Simulation summary

| compound | case | functional | remark | shortest adsorbate–surface N–Zn distance [angstrom] | largest-magnitude change in Si-N bond length on adsorption (signed) [angstrom] | largest-magnitude change in C-N bond length on adsorption (signed) [angstrom] | largest-magnitude change in Si-C bond length on adsorption (signed) [angstrom] |
|---|---|---|---|---|---|---|---|
| SiMe2(NMe2)2 adsorbed on fluorinated wurtzite ZnO(10-10), with 11.9 F per nm² | coverage 0.75 per nm², intact | r²SCAN+rVV10 | the surface is metastable, as it has a lower form; a bond of the surface opens | 2.10 | 0.069 | 0.033 | -0.019 |